{"formula": "LiAs4O6Cl", "sg": "R-3m", "xc": "r²SCAN+rVV10", "volume [Å³ per atom]": 17.7}
{"formula": "InAlSnCl6", "sg": "Pna21", "xc": "HSEsol", "magnetic moment [μB per atom]": 0.00}
{"formula": "LiCoBO3", "sg": "#2", "xc": "DFT (r2SCAN)", "computed band gap [eV]": 2.10}
{"formula": "BaCrS2", "sg": "#63", "xc": "DFT (PBE)", "formation energy [eV per atom]": -1.34}
{"formula": "Ti3Os", "sg": "#223", "xc": "DFT (PBE)", "magnetic moment [μB per atom]": 0.00}
{"formula": "CeGd2As3", "sg": "P-3m1", "xc": "DFT (r2SCAN)", "remark": "the magnetic order is undecided", "magnetic moment [μB per atom]": 0.00}
{"formula": "Sr2Cu2PdO4Cl2", "sg": "#139", "xc": "a study of an altermagnet's splitting in HSE06 (with r²SCAN+rVV10's k-mesh correction)", "remark": "from a coarse k-mesh", "mean altermagnetic splitting in HSE06 [eV]": 0.041}
{"formula": "PrMgAl4", "sg": "#216", "xc": "r²SCAN+rVV10", "formation energy [eV per atom]": -0.22}
{"formula": "Ba2ZnP2", "sg": "#72", "xc": "r²SCAN+rVV10", "formation energy [eV per atom]": -1.11}
{"formula": "YSc6Rh2", "sg": "C2/c", "xc": "DFT (PBE)", "formation energy [eV per atom]": -0.46}
{"formula": "Li7B2", "sg": "#187", "xc": "DFT (r2SCAN)", "bulk modulus [GPa]": 24}
{"formula": "Li2ZnSiSe4", "sg": "Pc", "xc": "DFT (r2SCAN)", "hole mass in the lightest direction [mₑ]": 0.72, "hole mass in the heaviest direction [mₑ]": 2.08, "density-of-states mass of the holes [mₑ]": 1.89, "holes' distance to the next band at their edge [eV]": 0.21, "holes' least distance to the next band, among the states near their edge [eV]": 0.01, "distance from the holes' edge to the other spin's [eV]": 0.00}
{"formula": "Fe36B11", "sg": "Pm", "xc": "DFT (r2SCAN)", "formation energy [eV per atom]": -0.13}
{"formula": "alpha-TiNBr", "xc": "rev-vdW-DF2", "formation energy [eV per atom]": -1.49}
{"formula": "LiCaF3", "sg": "Cmcm", "xc": "r²SCAN+rVV10", "density [g/cm³]": 3.24, "energy above competing phases [meV/atom]": 65, "cohesive energy [eV/atom]": 5.09}
{"formula": "perovskite CsCaF3", "xc": "DFT (r2SCAN)", "magnetic moment [μB per atom]": 0.00}
{"formula": "SrCeN2", "sg": "#166", "xc": "hybrid DFT (HSE06)", "computed least direct gap [eV]": 0.85}
{"formula": "BaVTe3", "sg": "#194", "xc": "DFT (PBE)", "density [g/cm³]": 6.02, "energy above competing phases [meV/atom]": 96, "cohesive energy [eV/atom]": 3.73, "states at Fermi level [per eV per atom]": 0.54}
{"formula": "TaW2C3", "sg": "P63/mmc", "xc": "DFT (r2SCAN)", "magnetic moment [μB per atom]": 0.00}
{"formula": "Cs3CoFeO5", "sg": "#63", "xc": "r²SCAN+U", "density [g/cm³]": 4.66, "energy above competing phases [meV/atom]": 68}
{"formula": "RbKMgF4", "sg": "#107", "xc": "PBEsol, Reuss's bound at 300 K", "Reuss bulk modulus at 300 K by PBEsol [GPa]": 37.4}
{"formula": "Mn2F5", "sg": "#2", "xc": "r²SCAN+U fit to orders", "Curie-Weiss temperature by the fit to orders [K]": 236, "expt.": "Mn2F5 (phase not stated): Curie-Weiss temperature -45 K (magnetic susceptibility)"}
{"formula": "AlMoCl6", "sg": "#13", "xc": "r²SCAN+rVV10", "largest atomic moment [μB]": 1.92, "magnetisation [T]": 0.00, "lead of parallel spins over the best other order [meV per magnetic atom]": -88}
{"formula": "RbBr3", "sg": "#62", "case": "start: HSE06", "xc": "GW (G0W0 from HSE06)", "computed band gap [eV]": 4.80}